Relaxed structures from a DFT study of Ru on Sn's site in Zn2SnO4 (P4122)

They can include metastable forms and reference structures, such as a clean host or a free molecule. Learned potentials proposed many of the starting structures, and made any amorphous part.

A periodic cell (O160RuSn39Zn80, atomic moments summing to 1.9 μB), relaxed in r2SCAN with forces of up to 0.13 eV/Å left:
280
Lattice="6.133 12.266 -8.6148 6.133 12.266 8.6148 12.266 -6.133 -8.6148" pbc="T T T"
Zn 17.022 6.133 -15.074
O 18.34 7.699 -15.135
O 16.825 3.208 -13.01
O 16.833 6.073 -12.976
O 16.82 9.339 -13.007
Sn 15.332 4.699 -12.924
O 13.834 6.074 -12.87
Zn 18.398 10.888 -12.922
O 13.84 9.338 -12.837
O 19.975 9.332 -12.842
Zn 16.841 7.692 -11.849
O 15.192 4.555 -10.854
O 15.189 10.688 -10.851
Zn 13.642 -0.005 -10.767
Sn 13.699 3.064 -10.77
O 12.326 4.566 -10.823
Zn 13.644 6.134 -10.769
Sn 13.693 9.201 -10.767
Sn 19.83 9.196 -10.772
O 12.318 10.703 -10.814
O 18.457 10.698 -10.822
Zn 19.775 12.265 -10.768
O 12.326 1.564 -10.715
O 15.196 1.578 -10.686
O 12.323 7.699 -10.714
O 15.193 7.714 -10.686
O 18.455 7.698 -10.714
O 18.457 13.831 -10.714
O 21.328 13.843 -10.685
Zn 10.704 4.581 -9.697
Zn 16.838 4.578 -9.695
Zn 10.691 10.725 -9.697
Zn 16.837 10.711 -9.694
O 13.835 0.058 -8.666
O 13.845 2.926 -8.699
O 13.833 6.194 -8.669
O 7.714 9.075 -8.695
O 13.843 9.062 -8.697
O 13.809 12.33 -8.668
O 19.962 12.327 -8.667
O 7.787 12.355 -8.654
O 19.976 15.191 -8.699
Zn 12.305 -4.763 -8.595
O 10.7 0.06 -8.561
Zn 12.268 1.375 -8.614
Sn 15.336 1.433 -8.615
O 10.698 6.199 -8.562
O 16.832 6.193 -8.56
Zn 12.266 7.512 -8.615
Zn 18.399 7.51 -8.614
Sn 9.2 7.575 -8.615
Sn 15.333 7.568 -8.616
O 16.822 12.325 -8.559
O 10.612 12.354 -8.572
Zn 12.223 13.644 -8.627
Zn 18.392 13.642 -8.615
Sn 15.32 13.696 -8.608
Sn 21.466 13.699 -8.614
O 10.688 2.931 -8.532
O 10.687 9.074 -8.531
O 16.82 9.063 -8.529
O 16.811 15.193 -8.532
Zn 13.831 -1.565 -7.538
Zn 7.688 4.575 -7.544
Zn 13.824 4.574 -7.541
Zn 7.709 10.729 -7.531
Zn 13.818 10.711 -7.54
Zn 19.954 10.705 -7.542
Zn 19.956 16.839 -7.542
O 9.319 13.842 -6.585
O 9.344 -4.553 -6.55
Sn 10.835 -3.062 -6.461
Zn 10.89 0 -6.46
O 9.34 1.578 -6.546
O 12.207 1.567 -6.514
O 15.476 1.579 -6.543
Sn 10.834 3.068 -6.462
Zn 10.889 6.134 -6.461
Zn 17.023 6.133 -6.459
O 6.076 7.7 -6.514
O 9.343 7.716 -6.545
O 12.208 7.702 -6.515
O 15.474 7.71 -6.545
O 18.341 7.7 -6.513
Sn 4.706 9.204 -6.465
Sn 10.836 9.204 -6.459
Sn 16.967 9.2 -6.458
Zn 10.843 12.272 -6.475
Zn 17.021 12.264 -6.458
O 12.189 13.821 -6.537
O 15.466 13.843 -6.541
O 18.337 13.831 -6.515
O 21.609 13.846 -6.544
Sn 10.815 15.324 -6.477
Sn 16.963 15.332 -6.464
Zn 17.022 18.399 -6.461
O 9.336 -1.578 -6.378
O 12.21 -1.566 -6.408
O 9.335 4.555 -6.379
O 12.208 4.568 -6.407
O 15.473 4.556 -6.376
O 6.082 10.706 -6.413
O 9.341 10.69 -6.371
O 12.194 10.715 -6.418
O 15.468 10.686 -6.377
O 18.341 10.698 -6.401
O 12.197 16.821 -6.418
O 15.467 16.82 -6.379
O 18.339 16.831 -6.408
O 21.606 16.822 -6.38
Zn 7.694 1.554 -5.388
Zn 13.828 1.554 -5.387
Zn 7.696 7.688 -5.388
Zn 13.829 7.689 -5.387
Zn 7.7 13.818 -5.403
Zn 13.81 13.819 -5.395
Zn 19.96 13.818 -5.389
Zn 19.964 19.955 -5.39
O 10.698 -0.062 -4.359
O 4.554 3.199 -4.385
O 10.687 3.206 -4.391
O 16.825 3.209 -4.387
O 4.565 6.07 -4.36
O 10.698 6.072 -4.361
O 16.835 6.075 -4.356
O 10.69 9.341 -4.39
O 16.822 9.336 -4.386
O 10.692 12.212 -4.365
O 16.837 12.2 -4.356
O 10.679 15.463 -4.404
O 16.819 15.473 -4.394
O 10.7 18.334 -4.359
O 16.83 18.338 -4.36
Zn 6.13 -1.373 -4.304
Sn 9.196 -1.435 -4.307
O 7.698 -0.06 -4.251
O 13.832 -0.061 -4.253
Sn 9.196 4.699 -4.308
Sn 15.333 4.701 -4.306
Zn 6.131 4.754 -4.305
Zn 12.266 4.757 -4.307
O 7.697 6.073 -4.253
O 13.833 6.074 -4.253
Sn 9.2 10.83 -4.302
Sn 15.331 10.832 -4.308
Zn 6.135 10.891 -4.308
Zn 12.262 10.899 -4.314
Zn 18.402 10.879 -4.298
O 7.7 12.207 -4.256
O 13.831 12.207 -4.256
O 19.964 12.201 -4.254
Sn 9.197 16.962 -4.306
Zn 12.263 17.015 -4.315
Sn 15.328 16.965 -4.309
Zn 18.399 17.023 -4.308
O 13.827 18.337 -4.256
O 7.71 3.201 -4.223
O 13.846 3.204 -4.224
O 7.711 9.337 -4.223
O 13.841 9.34 -4.226
O 19.984 9.324 -4.21
O 13.84 15.467 -4.228
O 19.979 15.468 -4.226
Zn 4.564 1.555 -3.206
Zn 10.706 1.559 -3.231
Zn 4.577 7.693 -3.237
Zn 10.712 7.692 -3.233
Zn 16.861 7.689 -3.22
Zn 10.707 13.826 -3.234
Zn 16.843 13.825 -3.236
Zn 10.71 19.956 -3.235
Zn 16.84 19.959 -3.234
Zn 7.509 -0.001 -2.152
Sn 7.563 3.066 -2.154
Sn 13.699 3.065 -2.154
O 2.927 4.559 -2.237
O 6.189 4.565 -2.204
O 9.058 4.554 -2.237
O 12.327 4.567 -2.206
O 15.195 4.555 -2.236
Zn 7.508 6.132 -2.153
Zn 13.647 6.134 -2.153
Sn 7.565 9.197 -2.154
Sn 13.699 9.199 -2.155
O 6.193 10.699 -2.207
O 9.059 10.688 -2.234
O 12.325 10.7 -2.21
O 15.192 10.688 -2.238
O 18.467 10.687 -2.194
Zn 7.509 12.266 -2.154
Zn 13.642 12.266 -2.154
Sn 13.697 15.331 -2.158
O 9.058 16.818 -2.237
O 12.322 16.83 -2.211
O 15.19 16.821 -2.239
Zn 13.64 18.398 -2.154
Sn 13.697 21.469 -2.154
O 6.189 1.564 -2.088
O 9.058 1.578 -2.066
O 6.191 7.698 -2.099
O 9.063 7.711 -2.071
O 12.327 7.698 -2.099
O 15.201 7.713 -2.074
O 18.475 7.686 -2.071
Sn 19.848 9.19 -2.135
O 9.06 13.842 -2.071
O 12.323 13.831 -2.1
O 15.194 13.844 -2.073
O 12.325 19.967 -2.097
O 15.192 19.98 -2.07
O 2.946 1.576 -2.023
Zn 4.564 4.574 -1.082
Zn 10.705 4.577 -1.08
Zn 16.843 4.581 -1.08
Zn 10.707 10.711 -1.08
Zn 16.84 10.71 -1.079
Zn 10.704 16.843 -1.079
O 1.631 2.914 -0.066
O 7.7 2.926 -0.085
O 7.701 6.194 -0.053
O 13.844 6.193 -0.054
O 7.712 9.058 -0.084
O 13.851 9.059 -0.086
O 7.699 12.326 -0.053
O 13.833 12.327 -0.054
O 7.71 15.192 -0.086
O 13.844 15.193 -0.087
O 13.833 18.465 -0.053
Ru 3.068 1.466 0.003
Zn 6.134 7.508 0.001
Zn 12.274 7.508 0.002
Sn 9.204 7.566 -0.001
Sn 15.346 7.566 -0.008
Zn 12.266 13.643 0
Sn 9.201 13.7 -0.001
Sn 15.334 13.7 -0.002
Zn 12.266 19.779 0.002
O 4.501 2.92 0.069
O 4.568 6.191 0.053
O 10.704 6.193 0.054
O 16.853 6.196 0.056
O 4.557 9.063 0.085
O 10.692 9.062 0.083
O 16.831 9.063 0.084
O 10.7 12.326 0.054
O 10.688 15.195 0.086
O 10.7 18.459 0.054
O 10.689 21.329 0.082
Zn 7.685 4.572 1.071
Zn 7.688 10.706 1.072
Zn 13.821 10.707 1.072
O 6.074 7.697 2.102
O 9.342 7.712 2.069
O 12.209 7.699 2.101
O 9.341 13.842 2.07
O 12.208 13.832 2.1
O 3.202 4.559 2.24
Zn 4.756 6.13 2.154
Sn 4.704 9.201 2.156
Sn 10.836 9.2 2.153
O 6.078 10.702 2.213
O 9.338 10.688 2.235
O 12.208 10.701 2.209
Zn 10.89 12.267 2.156
Sn 10.833 15.331 2.158
O 9.335 16.817 2.238
O 12.207 16.832 2.209
Zn 10.889 18.399 2.155
Zn 7.695 7.688 3.227
Zn 7.695 13.821 3.227
O 10.688 9.341 4.223
Sn 9.197 10.83 4.304
Zn 6.136 10.897 4.319
O 10.697 12.208 4.26
Sn 9.197 16.96 4.308
O 7.709 9.337 4.391
O 7.706 12.212 4.369
O 6.206 10.714 6.422
O 9.06 10.688 6.374
Zn 7.559 12.271 6.48

A periodic cell (O160RuSn39Zn80, charge +2, atomic moments summing to 1.9 μB), relaxed in r2SCAN:
280
Lattice="6.133 12.266 -8.6148 6.133 12.266 8.6148 12.266 -6.133 -8.6148" pbc="T T T"
O 18.34 7.702 -15.162
Zn 17.007 6.131 -15.077
O 16.828 3.211 -13.012
O 16.834 6.077 -12.987
O 16.821 9.34 -13.009
Sn 15.331 4.698 -12.927
O 13.832 6.076 -12.869
Zn 18.393 10.893 -12.921
O 13.835 9.343 -12.835
O 19.975 9.331 -12.847
Zn 16.838 7.692 -11.848
O 15.194 4.557 -10.856
Zn 13.642 0.008 -10.771
Sn 13.7 3.068 -10.77
O 12.325 4.57 -10.825
Zn 13.645 6.135 -10.771
Sn 13.697 9.201 -10.766
Sn 19.826 9.194 -10.77
O 12.319 10.71 -10.807
O 15.188 10.693 -10.849
O 18.457 10.697 -10.827
Zn 19.774 12.263 -10.768
O 12.324 1.566 -10.714
O 15.195 1.575 -10.687
O 12.321 7.703 -10.71
O 15.193 7.713 -10.686
O 18.455 7.694 -10.718
O 18.456 13.828 -10.714
O 21.325 13.839 -10.687
Zn 10.702 4.583 -9.7
Zn 16.84 4.578 -9.699
Zn 10.69 10.692 -9.722
Zn 16.841 10.708 -9.694
O 13.834 0.056 -8.671
O 13.842 2.924 -8.699
O 13.835 6.191 -8.671
O 7.718 9.085 -8.694
O 13.843 9.059 -8.696
O 13.812 12.334 -8.664
O 19.961 12.322 -8.67
O 19.974 15.189 -8.699
Zn 12.255 -4.722 -8.607
O 10.699 0.064 -8.561
Zn 12.264 1.383 -8.615
Sn 15.335 1.436 -8.616
O 10.7 6.202 -8.562
O 16.836 6.191 -8.562
Zn 12.271 7.506 -8.615
Zn 18.398 7.511 -8.615
Sn 9.199 7.572 -8.616
Sn 15.336 7.566 -8.617
O 16.828 12.321 -8.557
O 7.81 12.406 -8.599
O 10.588 12.406 -8.623
Zn 18.397 13.642 -8.614
Zn 12.276 13.676 -8.617
Sn 15.333 13.698 -8.614
Sn 21.463 13.697 -8.615
O 10.687 2.934 -8.535
O 10.682 9.086 -8.534
O 16.826 9.06 -8.53
O 16.816 15.195 -8.531
Zn 13.825 -1.538 -7.523
Zn 7.685 4.575 -7.544
Zn 13.823 4.572 -7.541
Zn 7.71 10.69 -7.505
Zn 13.831 10.705 -7.543
Zn 19.951 10.702 -7.544
Zn 19.95 16.836 -7.545
O 9.303 13.834 -6.635
O 12.17 13.816 -6.558
O 9.341 -4.554 -6.547
Sn 10.821 -3.059 -6.462
Zn 10.885 0.006 -6.46
O 9.339 1.581 -6.547
O 12.206 1.568 -6.518
O 15.477 1.575 -6.544
Sn 10.831 3.072 -6.464
Zn 10.889 6.135 -6.462
Zn 17.022 6.132 -6.46
O 6.076 7.702 -6.518
O 9.341 7.731 -6.548
O 12.211 7.702 -6.522
O 15.477 7.707 -6.544
O 18.341 7.696 -6.513
Sn 4.701 9.201 -6.467
Sn 10.845 9.203 -6.462
Sn 16.968 9.197 -6.457
Zn 17.024 12.263 -6.458
O 15.462 13.844 -6.545
O 18.336 13.83 -6.514
O 21.607 13.84 -6.544
Sn 10.816 15.342 -6.472
Sn 16.963 15.334 -6.462
Zn 17.022 18.401 -6.462
O 9.332 -1.573 -6.378
O 12.205 -1.568 -6.411
O 9.334 4.561 -6.38
O 12.207 4.571 -6.408
O 15.474 4.559 -6.376
O 6.079 10.71 -6.422
O 9.365 10.725 -6.385
O 12.198 10.721 -6.431
O 15.473 10.685 -6.377
O 18.344 10.695 -6.396
Zn 10.876 12.265 -6.43
O 12.197 16.82 -6.428
O 15.468 16.823 -6.38
O 18.339 16.834 -6.407
O 21.607 16.824 -6.384
Zn 7.696 1.556 -5.392
Zn 13.825 1.558 -5.39
Zn 7.693 7.686 -5.388
Zn 13.831 7.686 -5.39
Zn 7.665 13.823 -5.387
Zn 13.821 13.821 -5.394
Zn 19.959 13.818 -5.39
Zn 19.956 19.957 -5.387
O 10.695 -0.058 -4.363
O 4.554 3.197 -4.381
O 10.688 3.209 -4.393
O 16.827 3.209 -4.386
O 4.566 6.069 -4.358
O 10.7 6.078 -4.366
O 10.693 9.35 -4.396
O 16.831 9.337 -4.38
O 10.695 12.218 -4.364
O 16.834 12.203 -4.356
O 10.67 15.448 -4.413
O 16.816 15.474 -4.392
O 10.701 18.33 -4.365
O 16.831 18.341 -4.362
Zn 6.131 -1.374 -4.306
Sn 9.194 -1.432 -4.306
O 13.831 -0.062 -4.258
Sn 9.2 4.701 -4.31
Sn 15.333 4.7 -4.305
Zn 6.134 4.757 -4.307
Zn 12.266 4.756 -4.308
O 7.698 6.075 -4.251
O 13.834 6.076 -4.251
O 16.842 6.074 -4.348
Sn 9.202 10.835 -4.3
Sn 15.331 10.833 -4.309
Zn 6.131 10.89 -4.308
Zn 12.267 10.887 -4.306
Zn 18.397 10.883 -4.301
O 7.701 12.211 -4.267
O 13.824 12.208 -4.264
Sn 9.197 16.962 -4.305
Zn 12.267 17.019 -4.312
Sn 15.328 16.966 -4.311
Zn 18.397 17.022 -4.308
O 13.828 18.341 -4.255
O 7.693 -0.053 -4.243
O 7.705 3.204 -4.221
O 13.844 3.205 -4.225
O 7.715 9.344 -4.232
O 13.841 9.34 -4.229
O 19.962 12.198 -4.247
O 13.829 15.47 -4.236
O 19.976 15.469 -4.227
Zn 4.598 1.557 -3.226
Zn 10.711 1.563 -3.236
Zn 4.578 7.696 -3.238
Zn 10.714 7.695 -3.236
Zn 16.852 7.69 -3.225
Zn 10.703 13.824 -3.213
Zn 16.842 13.829 -3.235
Zn 10.706 19.955 -3.234
Zn 16.844 19.958 -3.235
Zn 7.523 0.001 -2.152
Sn 7.575 3.07 -2.153
Sn 13.697 3.063 -2.155
O 2.932 4.548 -2.23
O 6.191 4.561 -2.2
O 9.059 4.56 -2.238
O 12.325 4.566 -2.21
O 15.191 4.557 -2.235
Zn 7.513 6.136 -2.154
Zn 13.643 6.131 -2.154
Sn 7.567 9.197 -2.156
Sn 13.7 9.2 -2.156
O 6.194 10.699 -2.214
O 9.057 10.693 -2.236
O 12.325 10.701 -2.211
O 15.189 10.694 -2.239
O 18.467 10.688 -2.185
Zn 7.508 12.264 -2.152
Zn 13.643 12.267 -2.155
Sn 13.695 15.332 -2.159
O 9.057 16.813 -2.24
O 12.319 16.83 -2.216
O 15.185 16.826 -2.241
Zn 13.638 18.398 -2.154
Sn 13.688 21.467 -2.153
O 6.187 1.566 -2.063
O 9.058 1.578 -2.068
O 6.192 7.698 -2.102
O 9.066 7.715 -2.075
O 12.328 7.698 -2.1
O 15.206 7.716 -2.071
O 18.495 7.683 -2.052
Sn 19.849 9.209 -2.136
O 9.054 13.839 -2.07
O 12.323 13.83 -2.099
O 15.19 13.845 -2.074
O 12.321 19.967 -2.095
O 15.194 19.997 -2.068
O 2.964 1.57 -1.972
Zn 4.572 4.589 -1.088
Zn 10.708 4.579 -1.08
Zn 16.831 4.577 -1.078
Zn 10.708 10.712 -1.08
Zn 16.83 10.72 -1.081
Zn 10.705 16.842 -1.08
O 1.652 2.891 -0.057
O 7.698 2.926 -0.079
O 7.7 6.197 -0.056
O 13.836 6.192 -0.057
O 7.71 9.061 -0.085
O 13.848 9.061 -0.087
O 7.696 12.326 -0.052
O 13.829 12.329 -0.054
O 7.706 15.188 -0.084
O 13.837 15.195 -0.087
O 13.83 18.468 -0.055
Ru 3.066 1.448 0.004
O 16.852 6.202 0.05
Zn 6.135 7.514 -0.001
Zn 12.268 7.511 0.001
Sn 9.203 7.572 -0.003
Sn 15.333 7.567 -0.002
Zn 12.264 13.646 0.001
Sn 9.198 13.699 0.001
Sn 15.331 13.705 -0.002
Zn 12.26 19.775 0.001
O 4.481 2.89 0.063
O 4.567 6.187 0.058
O 10.701 6.194 0.054
O 4.56 9.06 0.082
O 10.692 9.065 0.082
O 16.831 9.064 0.079
O 10.7 12.327 0.052
O 10.688 15.192 0.082
O 10.698 18.455 0.056
O 10.69 21.326 0.079
Zn 7.697 4.583 1.072
Zn 7.686 10.704 1.07
Zn 13.815 10.708 1.071
O 6.076 7.702 2.1
O 9.34 7.714 2.071
O 12.207 7.702 2.1
O 9.343 13.839 2.072
O 12.206 13.83 2.102
O 3.2 4.547 2.234
Zn 4.762 6.142 2.158
Sn 4.701 9.203 2.153
Sn 10.833 9.201 2.152
O 6.076 10.702 2.212
O 9.338 10.692 2.237
O 12.204 10.704 2.213
Zn 10.888 12.267 2.153
Sn 10.834 15.331 2.154
O 9.333 16.811 2.241
O 12.204 16.834 2.211
Zn 10.887 18.4 2.155
Zn 7.695 7.691 3.226
Zn 7.696 13.821 3.217
O 10.686 9.347 4.23
Sn 9.195 10.835 4.301
Zn 6.133 10.887 4.308
O 10.695 12.212 4.269
Sn 9.199 16.962 4.306
O 7.708 9.347 4.396
O 7.703 12.219 4.371
O 7.726 15.446 4.419
O 6.204 10.721 6.433
O 9.036 10.725 6.388
Zn 7.524 12.266 6.438

A periodic cell (O160RuSn39Zn80, charge -1, atomic moments summing to 1 μB), relaxed in r2SCAN:
280
Lattice="6.133 12.266 -8.6148 6.133 12.266 8.6148 12.266 -6.133 -8.6148" pbc="T T T"
Zn 17.032 6.136 -15.078
O 18.341 7.701 -15.117
O 16.822 3.204 -13.008
O 16.831 6.071 -12.974
O 16.819 9.339 -13.004
Sn 15.333 4.697 -12.925
O 13.832 6.072 -12.872
Zn 18.4 10.888 -12.923
O 13.841 9.335 -12.839
O 19.972 9.337 -12.836
Zn 16.844 7.693 -11.852
O 15.19 4.555 -10.854
O 15.189 10.686 -10.854
Zn 13.644 -0.015 -10.764
Sn 13.699 3.061 -10.772
O 12.326 4.563 -10.824
Zn 13.642 6.132 -10.77
Sn 13.691 9.2 -10.768
Sn 19.83 9.196 -10.772
O 12.317 10.696 -10.82
O 18.456 10.699 -10.818
Zn 19.775 12.264 -10.767
O 12.327 1.561 -10.717
O 15.197 1.58 -10.687
O 12.323 7.693 -10.717
O 15.192 7.712 -10.687
O 18.454 7.697 -10.711
O 18.458 13.833 -10.715
O 21.329 13.845 -10.685
Zn 10.705 4.578 -9.697
Zn 16.837 4.577 -9.696
Zn 16.833 10.713 -9.697
Zn 10.691 10.758 -9.67
O 13.832 0.062 -8.664
O 13.844 2.927 -8.701
O 13.83 6.193 -8.67
O 7.711 9.061 -8.696
O 13.842 9.061 -8.698
O 7.737 12.332 -8.68
O 13.817 12.329 -8.672
O 19.965 12.328 -8.666
O 19.976 15.193 -8.699
Zn 12.336 -4.763 -8.593
O 10.702 0.058 -8.562
Zn 12.27 1.371 -8.614
Sn 15.335 1.43 -8.617
O 10.699 6.192 -8.563
O 16.83 6.192 -8.562
Zn 12.262 7.515 -8.614
Zn 18.399 7.509 -8.613
Sn 9.201 7.573 -8.616
Sn 15.331 7.569 -8.617
O 16.824 12.328 -8.562
Zn 12.2 13.641 -8.623
Zn 18.393 13.643 -8.617
Sn 15.315 13.699 -8.611
Sn 21.468 13.701 -8.616
O 10.689 2.929 -8.532
O 10.69 9.062 -8.531
O 16.819 9.063 -8.533
O 10.662 12.335 -8.542
O 16.817 15.192 -8.535
Zn 7.709 10.752 -7.554
Zn 13.828 -1.58 -7.549
Zn 7.687 4.571 -7.544
Zn 13.821 4.572 -7.544
Zn 13.806 10.717 -7.538
Zn 19.955 10.704 -7.541
Zn 19.958 16.84 -7.543
O 9.342 -4.555 -6.546
Sn 10.84 -3.064 -6.462
Zn 10.89 -0.002 -6.461
O 9.339 1.576 -6.547
O 12.206 1.567 -6.513
O 15.471 1.58 -6.545
Sn 10.832 3.066 -6.461
Zn 10.887 6.132 -6.461
Zn 17.023 6.133 -6.46
O 6.075 7.696 -6.515
O 9.344 7.699 -6.543
O 12.206 7.697 -6.513
O 15.471 7.709 -6.548
O 18.339 7.701 -6.515
Sn 4.708 9.204 -6.466
Sn 10.832 9.202 -6.461
Sn 16.964 9.2 -6.463
Zn 10.823 12.277 -6.497
Zn 17.022 12.265 -6.46
O 9.365 13.809 -6.51
O 12.215 13.826 -6.52
O 15.475 13.841 -6.542
O 18.341 13.833 -6.517
O 21.609 13.847 -6.547
Sn 10.805 15.304 -6.476
Sn 16.964 15.331 -6.466
Zn 17.02 18.397 -6.461
O 9.336 -1.578 -6.378
O 12.207 -1.56 -6.403
O 9.335 4.551 -6.378
O 12.206 4.566 -6.408
O 15.469 4.552 -6.379
O 6.081 10.7 -6.408
O 9.325 10.66 -6.363
O 12.197 10.705 -6.404
O 15.465 10.687 -6.379
O 18.338 10.7 -6.41
O 12.194 16.82 -6.404
O 15.468 16.818 -6.379
O 18.34 16.831 -6.41
O 21.604 16.819 -6.379
Zn 7.69 1.552 -5.387
Zn 13.828 1.551 -5.389
Zn 7.697 7.688 -5.391
Zn 13.827 7.689 -5.389
Zn 7.726 13.817 -5.413
Zn 13.813 13.817 -5.396
Zn 19.962 13.817 -5.391
Zn 19.964 19.954 -5.393
O 10.697 -0.06 -4.358
O 4.556 3.201 -4.389
O 10.688 3.204 -4.391
O 16.821 3.206 -4.391
O 4.566 6.073 -4.367
O 10.697 6.068 -4.359
O 16.828 6.075 -4.366
O 10.688 9.331 -4.386
O 16.817 9.334 -4.395
O 16.839 12.2 -4.361
O 10.689 15.477 -4.385
O 16.824 15.471 -4.394
O 10.697 18.34 -4.356
O 16.83 18.336 -4.361
Zn 6.125 -1.372 -4.302
Sn 9.196 -1.435 -4.309
O 7.698 -0.062 -4.254
Sn 9.194 4.696 -4.307
Sn 15.333 4.699 -4.309
Zn 6.128 4.753 -4.303
Zn 12.265 4.756 -4.307
O 7.697 6.072 -4.255
O 13.831 6.072 -4.255
Sn 9.198 10.83 -4.303
Sn 15.334 10.83 -4.307
Zn 6.137 10.89 -4.311
Zn 12.263 10.9 -4.319
Zn 18.407 10.874 -4.299
O 10.699 12.197 -4.345
O 19.967 12.207 -4.258
Sn 9.197 16.962 -4.309
Zn 12.259 17.009 -4.316
Sn 15.328 16.962 -4.31
Zn 18.398 17.022 -4.309
O 13.828 18.334 -4.256
O 13.831 -0.057 -4.246
O 7.71 3.2 -4.225
O 13.844 3.203 -4.224
O 7.709 9.33 -4.22
O 13.844 9.335 -4.225
O 19.973 9.341 -4.225
O 7.697 12.204 -4.246
O 13.838 12.206 -4.249
O 13.848 15.464 -4.223
O 19.977 15.469 -4.227
Zn 4.532 1.55 -3.188
Zn 10.704 1.557 -3.229
Zn 4.577 7.689 -3.236
Zn 10.711 7.691 -3.233
Zn 16.859 7.689 -3.224
Zn 10.709 13.828 -3.244
Zn 16.845 13.822 -3.238
Zn 10.713 19.958 -3.235
Zn 16.839 19.961 -3.234
Sn 7.555 3.062 -2.153
Sn 13.702 3.066 -2.155
O 2.931 4.567 -2.241
O 6.188 4.567 -2.207
O 9.058 4.552 -2.239
O 12.328 4.567 -2.206
O 15.197 4.555 -2.237
Zn 7.504 6.126 -2.151
Zn 13.649 6.133 -2.152
Sn 7.564 9.195 -2.154
Sn 13.701 9.196 -2.155
O 6.19 10.696 -2.206
O 9.058 10.682 -2.23
O 12.328 10.696 -2.206
O 15.197 10.684 -2.236
O 18.468 10.688 -2.209
Zn 7.509 12.264 -2.156
Zn 13.642 12.263 -2.155
Sn 13.698 15.328 -2.156
O 9.056 16.823 -2.233
O 12.327 16.83 -2.206
O 15.193 16.817 -2.238
Zn 13.641 18.398 -2.156
Sn 13.702 21.468 -2.153
Zn 7.498 -0.003 -2.148
O 2.897 1.545 -2.092
O 6.187 1.562 -2.105
O 9.058 1.577 -2.07
O 6.191 7.696 -2.098
O 9.061 7.705 -2.069
O 12.326 7.695 -2.099
O 15.195 7.708 -2.074
O 18.447 7.692 -2.087
Sn 19.855 9.172 -2.133
O 9.061 13.843 -2.069
O 12.324 13.83 -2.099
O 15.198 13.843 -2.072
O 12.326 19.965 -2.099
O 15.192 19.966 -2.073
Zn 4.56 4.548 -1.064
Zn 10.702 4.574 -1.083
Zn 16.857 4.587 -1.079
Zn 10.707 10.71 -1.083
Zn 16.856 10.701 -1.08
Zn 10.705 16.842 -1.082
O 1.584 2.938 -0.077
O 7.711 2.932 -0.088
O 7.702 6.189 -0.05
O 13.845 6.193 -0.054
O 7.711 9.054 -0.083
O 13.848 9.054 -0.084
O 7.699 12.324 -0.054
O 13.834 12.324 -0.055
O 7.709 15.192 -0.085
O 13.846 15.19 -0.085
O 13.835 18.457 -0.053
Ru 3.065 1.482 0.005
Zn 6.133 7.502 0.003
Zn 12.275 7.505 0.001
Sn 9.203 7.561 -0.001
Sn 15.354 7.567 -0.007
Zn 12.266 13.641 -0.001
Sn 9.2 13.699 0
Sn 15.336 13.696 -0.003
Zn 12.27 19.778 0
O 4.546 2.937 0.084
O 4.568 6.192 0.05
O 10.705 6.189 0.053
O 16.85 6.196 0.06
O 4.555 9.063 0.083
O 10.69 9.058 0.081
O 16.821 9.069 0.09
O 10.7 12.323 0.054
O 10.688 15.195 0.086
O 10.701 18.459 0.052
O 10.689 21.329 0.08
Zn 7.673 4.565 1.077
Zn 7.687 10.704 1.073
Zn 13.823 10.702 1.07
Zn 4.748 6.116 2.149
O 6.07 7.692 2.101
O 9.342 7.706 2.068
O 12.208 7.696 2.099
O 9.336 13.842 2.069
O 12.208 13.83 2.095
O 3.196 4.565 2.244
Sn 4.702 9.197 2.155
Sn 10.836 9.199 2.151
O 6.072 10.698 2.207
O 9.337 10.682 2.231
O 12.209 10.699 2.205
Zn 10.887 12.266 2.158
Sn 10.831 15.329 2.16
O 9.337 16.82 2.235
O 12.207 16.829 2.207
Zn 10.888 18.397 2.153
Zn 7.692 7.684 3.225
Zn 7.691 13.824 3.241
O 10.689 9.334 4.217
Sn 9.197 10.831 4.304
Zn 6.134 10.9 4.322
O 10.697 12.206 4.251
Sn 9.199 16.959 4.311
O 7.71 9.329 4.387
O 7.698 12.199 4.35
O 6.203 10.704 6.406
O 9.075 10.662 6.366
Zn 7.574 12.28 6.502
